| compound | symmetry | case | theory | remark | result |
|---|---|---|---|---|---|
| 4H-SiC | - | F-Mg pair (F(C)–Mg(Si)), 4H polytype, charge 0, spin 1/2, on the hexagonal site of C and the quasi-cubic site of Si, about C1 symmetry, nucleus: F with 2 Si at 1.80 to 2.03 Å and 1 Mg at 2.06 Å, part of the defect, 2.62 Å from the atom with the most spin | r2SCAN on HSE06 geometries | this charge is never the stable one; in a test radical the isotropic part was over 25% off the all-electron value | isotropic ¹⁹F hyperfine coupling constant 1273 MHz; anisotropic ¹⁹F hyperfine constant b (A∥ = a + 2b) 65.0 MHz |
| HfZrO₄ | Pc, No. 7 | Al-F pair (Al(Hf)–F(O)), polar orthorhombic phase, Hf and Zr in alternate (001) planes, charge -1, spin 1/2, on the O site with 2 Hf and 1 Zr at a mean 2.11 Å, about C1 symmetry, nucleus: F with 1 Al at 1.93 Å, 1 Hf at 2.40 Å and 1 Zr at 2.56 Å, part of the defect, 2.56 Å from the atom with the most spin | hybrid DFT (HSE06) | in a test radical the isotropic part was over 25% off the all-electron value | isotropic ¹⁹F hyperfine coupling constant 55.9 MHz; anisotropic ¹⁹F hyperfine constant b (A∥ = a + 2b) 4.90 MHz |
| o-HfO₂ | Pca2₁, No. 29 | F-Sc pair (F(O)–Sc(Hf)), charge -1, spin 1/2, on the O site with 3 Hf at a mean 2.10 Å, about C1 symmetry, nucleus: F with 1 Sc at 2.14 Å and 2 Hf at 2.18 to 2.32 Å, part of the defect, 2.32 Å from the atom with the most spin | hybrid DFT (HSE06) | this charge is never the stable one; the electron may be partly the host's own; in a test radical the isotropic part was over 25% off the all-electron value | isotropic ¹⁹F hyperfine coupling constant 269 MHz; anisotropic ¹⁹F hyperfine constant b (A∥ = a + 2b) 33.2 MHz |
| cubic MgO | Fm3̄m, No. 225 | B-F pair (B(Mg)–F(O)), charge +1, spin 1/2, about Cs symmetry, nucleus: F with 5 Mg at 2.00 to 2.20 Å, part of the defect, 2.75 Å from the atom with the most spin | DD-PBE0 on HSE06 geometries | - | isotropic ¹⁹F hyperfine coupling constant 364 MHz; anisotropic ¹⁹F hyperfine constant b (A∥ = a + 2b) 29.3 MHz; Voronoi spin population of the atom 0.047 electrons |